Cd3HgSe4 (space group Pm) | PET-OMat-S+D3(BJ) (machine-learned potential) | formation energy from the elements: -0.45 eV atom⁻¹
ordered Pb3CdS1.5Se2.5 (space group Pm, monoclinic) | PBEsol | formation energy from the elements: -0.51 eV atom⁻¹
W2ReO9 (space group Cmmm, orthorhombic) | PBE | formation energy from the elements: -1.94 eV atom⁻¹
Sn3SiO8 (space group Cmmm) | r2SCAN (remark: doubtful: it includes the strain energy of another functional's geometry) | formation energy from the elements: -2.08 eV atom⁻¹
C15 CaAl2 (space group Fd-3m) | LDA | formation energy from the elements: -0.37 eV atom⁻¹ [measured: formation enthalpy = -100 kJ/mol]
TiTa (space group P-3m1) | PET-OMat-S (machine-learned potential) | formation energy from the elements: 0.14 eV atom⁻¹
CaPbPt6O8 (space group Pm-3, cubic) | r2SCAN (remark: doubtful: it includes the strain energy of another functional's geometry) | formation energy from the elements: -0.97 eV atom⁻¹
Sc5Al3N8 (space group P2/m), Pm order with 54% unlike pairs | MACE-MPA-0 (machine-learned potential) | formation energy from the elements: -1.57 eV atom⁻¹
Ag2FeCrF7 (space group Imma) | PBE+U | formation energy from the elements: -2.27 eV atom⁻¹
Eu2Ir3Pb5 (space group Cmc21, orthorhombic) | PBE+U | formation energy from the elements: -0.15 eV atom⁻¹
TiTaFe6 (space group P63/mmc, hexagonal) | PBE | formation energy from the elements: -0.05 eV atom⁻¹
PbSi5N8 (space group R-3m) | PBEsol (remark: doubtful: it includes the strain energy of another functional's geometry) | formation energy from the elements: -0.56 eV atom⁻¹
Sn8SiC (space group Imm2, orthorhombic) | PBE | formation energy from the elements: 0.38 eV atom⁻¹
Cs2NiAuF6 (space group Fm-3m) | BLYP (remark: doubtful: it includes the strain energy of another functional's geometry) | formation energy from the elements: -2.00 eV atom⁻¹
ZrCoAs (space group F-43m) | PET-OMat-S (machine-learned potential) | formation energy from the elements: -0.88 eV atom⁻¹
Y2Sc2InN5 (space group R3m, rhombohedral) | PBE (remark: doubtful: it includes the strain energy of another functional's geometry) | formation energy from the elements: -1.39 eV atom⁻¹